Calculated properties

clean (100) surface of TiN, reaction MoO2Cl2 → MoO2Cl* + Cl* at a full inhibitor layer of butanoic acid (bound by nPrCOOH → C4H7O2* + ½ H2; 5.6 per nm²), 1.78 nm² cell, gas at 10 Pa by transition-state theory on r2SCAN+rVV10 (remark: not checked against measurements; from a constrained structure, not a true saddle; its electronic state is in doubt; the adsorbed precursor is ionized, so this holds only at about one per cell; with estimated vibrations) -> Ea(from adsorbed state, 400 °C) in the Arrhenius rate law 3.13 eV, log10 of the first-order pre-exponential factor for reaction of the adsorbed species in s⁻¹ at 400 °C 10.5, base-10 logarithm of the unimolecular rate constant from the adsorbed state in s⁻¹ at 400 °C -12.9
clean Co(0001) surface, reaction Ru(tmm)(CO)3 → Ru(tmm)(CO)2* + CO* (Ru(tmm)(CO)3 = tricarbonyl(trimethylenemethane)ruthenium) at a full inhibitor layer of (dimethylamino)trimethylsilane (bound by SiMe3(NMe2) → SiC5H14N* + ½ H2; 2.0 per nm²), 1.47 nm² cell, gas at 10 Pa by transition-state theory on optB88-vdW//r2SCAN+rVV10 (remark: not checked against measurements; from a constrained structure, not a true saddle; the inhibitors move aside, over an unknown barrier; the top may be a constrained point on the way into the layer; with estimated vibrations) -> Ea(from adsorbed state, 250 °C) in the Arrhenius rate law 0.31 eV, base-10 logarithm of the unimolecular rate constant from the adsorbed state in s⁻¹ at 250 °C 9.9, log10 kr (reverse reaction, kr in s⁻¹) at 250 °C -1.3, log10(r_fwd / s⁻¹) per site at 250 °C, reverse reaction neglected 3.5
OH-terminated amorphous SiO2 (4.1 OH nm⁻²), reaction O-H* + NiCp2 → O-Ni(C5H5)* + CpH (NiCp2 = bis(cyclopentadienyl)nickel) at a full inhibitor layer of (dimethylamino)trimethylsilane (bound by SiMe3(NMe2) + H* → SiC3H9* + C2H7N; 2.8 per nm²), 1.45 nm² cell, gas at 10 Pa by transition-state theory on rev-vdW-DF2//r2SCAN+rVV10 (remark: not checked against measurements; one patch of a glass that a learned potential made; the slab has a lower form; with estimated vibrations) -> Ea(from adsorbed state, 250 °C) in the Arrhenius rate law 2.81 eV, base-10 logarithm of the unimolecular rate constant from the adsorbed state in s⁻¹ at 250 °C -14.8, log10 kr (reverse reaction, kr in s⁻¹) at 250 °C 5.6, log10 of the reaction probability at 250 °C -27.5
clean Mo(110) surface, reaction Mo(CO)6 → Mo(CO)5* + CO* at a full inhibitor layer of N,N-dimethylaniline (bound by PhNMe2 → C8H10N* + ½ H2; 2.0 per nm²), 1.54 nm² cell, gas at 10 Pa by transition-state theory on rev-vdW-DF2//r2SCAN+rVV10 (remark: not checked against measurements; from a constrained structure, not a true saddle; with estimated vibrations) -> Ea(from adsorbed state, 250 °C) in the Arrhenius rate law 0.37 eV, base-10 logarithm of the unimolecular rate constant from the adsorbed state in s⁻¹ at 250 °C 5.4, log10 of the reaction probability at 250 °C -7.3